First-principles data

Sc₃Pt₄Al₄ (space group No. 71) by r2SCAN -> volume 17.4 A^3/atom